Calculated properties

Task: estimate the r2SCAN+D4 result for substitutional zinc on the copper site (ZnCu) in orthorhombic Cs<sub>4</sub>Cu<sub>2</sub>SbBi (space group Amm2, no. 38) (doped with 12.5% zinc).
Answer: calculated largest eigenvalue gap in the neighborhood of the Fermi level 0.760 eV and calculated gap between the highest occupied and lowest unoccupied levels 0.114 eV

Task: estimate the PBEsol result for substitutional titanium on the vanadium site (Ti<sub>V</sub>) in tavorite-type VPO<sub>4</sub>F (1-in-4 replacement).
Answer: length of lattice vector a 7.196 Å, b 7.237 Å, c lattice constant 7.210 Å, ⟨d<sub>NN</sub>⟩ (dopant site, 6-fold coordination) 1.917 Å and volumetric strain based on volume per atom 1.145 %

Q: What does r2SCAN give for monoclinic Sc<sub>3</sub>Ag<sub>2</sub>Ga<sub>4</sub> (space group C2/m, no. 12)?
A: The length of lattice vector a is 10.09 Å, the b is 4.421 Å, the c lattice constant is 8.234 Å, the crystal density is 6.375 g/cm³, the average nearest-neighbor distance is 2.672 Å and the conventional-cell β is 116.8 degrees.

Task: estimate the r2SCAN result for orthorhombic Hf<sub>3</sub>Ti<sub>2</sub>W (space group Cmmm, no. 65).
Answer: cell volume per atom 20 Å³ per atom

Task: estimate the HISS result for the triclinic Ba<sub>2</sub>Se<sub>3</sub> (010) surface (space group P-1, no. 2) (4.9 Å thick film).
Answer: calculated E<sub>g</sub> (direct) 3.010 eV

Q: What does SevenNet-l3i5 (machine-learned potential) give for trigonal Sr<sub>6</sub>Sn<sub>2</sub>O (space group P-3m1, no. 164)?
A: The elastic stiffness c44 is 1.61 GPa, the Poisson's ratio (Hill) is 0.384, the v<sub>L</sub> (polycrystal) is 2.644 km s⁻¹, the polycrystalline shear wave velocity is 1.149 km s⁻¹ and the elastic Debye temperature θ<sub>D</sub> is 121.3 K.

Task: estimate the r2SCAN result for a neutral zinc vacancy (VZn) in triclinic La<sub>8</sub>AuZn<sub>2</sub> (space group P-1, no. 2) (simulation box of 33 atoms).
Answer: D(E) averaged from about 0.4 eV below to about 0.4 eV above E<sub>F</sub> 1.147 states/eV per atom

Q: What does HSE06 give for the (100) surface of EuIn4 (space group C2/m) (11.1 Å film)?
A: The calculated band gap E<sub>g</sub> is 0.0 eV.

Task: estimate the HSE06 result for a neutral Au vacancy in La3Rh7Au2 (space group C2/m) (36-atom cell, from the pure elements) (remark: doubtful: it includes the strain energy of another functional's geometry).
Answer: E<sub>f</sub> 1.4 eV

Task: estimate the PBEsol result for a (11-20)-oriented slab of ScInAl (film thickness ~14 Å).
Answer: electron work function 4.3 eV

Task: estimate the HSE06 result for Se substituting for I in KICl2 (space group R-3m) (1 in 7) (remark: doubtful: it includes the strain energy of another functional's geometry).
Answer: substitutional energy 1.7 eV

Task: estimate the r2SCAN result for cubic WRu<sub>2</sub>Al (space group Fm-3m, no. 225).
Answer: cell volume per atom 14 Å³ per atom

Task: estimate the MS2 result for substitutional potassium on the barium site (KBa) in rhombohedral Ba<sub>2</sub>Mg<sub>17</sub> (space group R-3m, no. 166) (1-in-4 replacement) (remark: doubtful: it includes the strain energy of another functional's geometry).
Answer: substitutional energy 1.4 eV

Q: What does r2SCAN give for monoclinic Rb<sub>2</sub>NbBr<sub>2</sub>I<sub>4</sub> (space group C2/m, no. 12)?
A: The length of lattice vector a is 10.43 Å, the b is 11.78 Å, the c lattice constant is 7.769 Å, the crystal density is 4.367 g/cm³, the average nearest-neighbor distance is 2.918 Å and the conventional-cell β is 132.1 degrees.

Task: estimate the r2SCAN result for the hexagonal Y<sub>3</sub>CuAl<sub>5</sub> (10-10) surface (space group P-62m, no. 189) (18.1 Å thick film).
Answer: surface energy 1.3 J m-2

Q: What does r2SCAN give for a neutral W-on-Rh antisite in WRhCo2 (space group Amm2) (32-atom cell)?
A: The D(E) averaged from about 0.4 eV below to about 0.4 eV above E<sub>F</sub> is 0.627 states/eV per atom, the spin polarization near the Fermi level is -6.28 %, the cell spin magnetic moment is 13.32 μ_B and the largest single-site spin moment (m<sub>max</sub>) is 1.323 μ_B.

Q: What does rVV10 give for Ag2RuBr6 (space group R-3)?
A: The cell volume per atom is 27 Å³ per atom.

Q: What does vdW-DF2 give for substitutional germanium on the silicon site (GeSi) (next to 2 Ni) in monoclinic HfPt<sub>2</sub>NiSi<sub>4</sub> (space group Pm, no. 6) (1-in-16 replacement) (remark: doubtful: it includes the strain energy of another functional's geometry)?
A: The substitutional energy is 0.3 eV.

Q: What does MS-PBEl give for substitutional nickel on the cobalt site (NiCo) in tetragonal Ti<sub>3</sub>CoZn<sub>2</sub> (space group P4/mmm, no. 123) (1-in-4 replacement) (remark: doubtful: it includes the strain energy of another functional's geometry)?
A: The substitutional energy is -1.1 eV.

Task: estimate the vdW-DF3-opt2 result for the trigonal AlSiO<sub>3</sub> (10-10) surface (space group P-31m, no. 162) (4.1 Å thick film) (remark: doubtful: it includes the strain energy of another functional's geometry).
Answer: surface energy 1.6 J m-2

Task: estimate the HISS result for the tetragonal Ti<sub>5</sub>ZnGa<sub>2</sub> (100) surface (space group I4/mmm, no. 139) (4.0 Å thick film).
Answer: D(E) averaged from about 0.2 eV below to about 0.2 eV above E<sub>F</sub> 0.674 states/eV per atom

Task: estimate the r2SCAN result for a neutral silicon vacancy (VSi) (site 4 of 5) in monoclinic Pt<sub>7</sub>PdGe<sub>3</sub>Si<sub>5</sub> (space group Pm, no. 6) (simulation box of 32 atoms).
Answer: D(E) averaged from about 0.4 eV below to about 0.4 eV above E<sub>F</sub> 0.223 states/eV per atom

Task: estimate the HSE06+D3(BJ) result for trigonal Ga<sub>8</sub>RhSe<sub>7</sub> (space group P-3m1, no. 164) (two widely spaced dopants).
Answer: calculated largest eigenvalue gap in the neighborhood of the Fermi level 1.206 eV and calculated gap between the highest occupied and lowest unoccupied levels 0.000 eV

Task: estimate the HSE06 result for orthorhombic Ba<sub>2</sub>TiSnO<sub>6</sub> (space group Pmm2, no. 25).
Answer: length of lattice vector a 4.051 Å, b 8.054 Å and c lattice constant 4.122 Å

Q: What does r2SCAN give for a neutral N vacancy in Zn4P6N12Se (space group I-43m) (46-atom cell, from the pure elements)?
A: The E<sub>f</sub> is 4.0 eV.

Task: estimate the r2SCAN+D3(BJ) result for V substituting for Si in CdI2-type SiS2 (space group P-3m1) (1 in 9).
Answer: cell spin magnetic moment 1 μ_B and largest single-site spin moment (m<sub>max</sub>) 1.085 μ_B

Q: What does PBEsol give for a neutral titanium vacancy (VTi) (next to 3 C and 3 N) in rhombohedral Ti<sub>8</sub>C<sub>4</sub>N<sub>3</sub>O (space group R-3m, no. 166) (simulation box of 32 atoms)?
A: The D(E) averaged from about 0.4 eV below to about 0.4 eV above E<sub>F</sub> is 0.288 states/eV per atom.

Task: estimate the SG4 result for the monoclinic Cu<sub>5</sub>Ge (100) surface (space group C2/m, no. 12) (15.3 Å thick film).
Answer: electron work function 4.1 eV

Task: estimate the HSE06 result for Ta2NbMo5 (space group I4/mmm).
Answer: D(E) averaged from about 0.2 eV below to about 0.2 eV above E<sub>F</sub> 0.436 states/eV per atom

Task: estimate the rVV10 result for substitutional scandium on the molybdenum site (ScMo) (site 2 of 3) in hexagonal MoTe<sub>2</sub> (space group P-6m2, no. 187) (1-in-12 replacement) (remark: doubtful: the moment doesn't fit the electron count, so bands are partly filled on this k-mesh).
Answer: cell spin magnetic moment 1.756 μ_B and largest single-site spin moment (m<sub>max</sub>) 0.552 μ_B

Q: What does SG4 give for a neutral arsenic vacancy (VAs) (8-fold site) in tetragonal Ca<sub>2</sub>La<sub>4</sub>As<sub>3</sub>N<sub>2</sub> (space group I4/mmm, no. 139) (simulation box of 33 atoms)?
A: The D(E) averaged from about 0.4 eV below to about 0.4 eV above E<sub>F</sub> is 0.300 states/eV per atom.

Q: What does r2SCAN give for substitutional beryllium on the germanium site (BeGe) in tetragonal Hf<sub>3</sub>Ge<sub>2</sub> (space group P4/mbm, no. 127) (1-in-12 replacement)?
A: The D(E) averaged from about 0.4 eV below to about 0.4 eV above E<sub>F</sub> is 0.634 states/eV per atom.